Simulation summary

Crystal  Symmetry  Functional  net magnetic moment μ [Bohr magnetons per atom]
Li3MgAg6  P4mm, #99  r2SCAN  0.00
CuIn  Pnma, #62  r2SCAN  0.00